Sc$_4$GeO$_8$ [C2/m, No. 12], neutral missing Sc atom (4-fold site), 26-atom cell, μ$_i$ = μ$_i$(pure element) by DFT-LDA (remark: doubtful: it includes the strain energy of another functional's geometry) → defect formation energy 13.45 eV
PdNiZn$_5$ [P4/mmm, No. 123], Ni-site Fe, 1 in every 4 substituted by GGA-PBEsol (remark: doubtful) → total spin moment m$_s$ of the cell 1.244 Bohr magnetons
CaSn$_2$S$_3$ [I4/mmm, No. 139], (110)-oriented surface, film thickness 8.6 Å by HSEsol (remark: doubtful: it includes the strain energy of another functional's geometry) → E$_{surf}$ 0.35 J m⁻²
VMn$_2$As [Fm$\bar{3}$m, No. 225], (110)-oriented surface, film thickness 16.0 Å by PBEsol+DMFT → computed E$_g$ 0.00 eV
RuSn$_2$ [I4/mcm, No. 140], (100)-oriented surface, film thickness 9.5 Å by r²SCAN+SOC → WF 4.40 eV
ScGa$_5$N$_6$ [P3m1, No. 156], N-site C (site 2 of 6), 1 in every 18 substituted by r2SCAN meta-GGA (remark: doubtful) → computed largest energy gap near the Fermi level 1.276 eV
Sc$_4$RhPt$_2$Zn [R$\bar{3}$m, No. 166] by PET-MAD-S 1.6 (machine-learned potential) → ΔE$_f$ -1.09 eV per atom
Ag8Sn [I4/mmm] by DFT-LDA (remark: doubtful) → DOS near E$_F$ (about ±0.2 eV) 0.234 states/eV per atom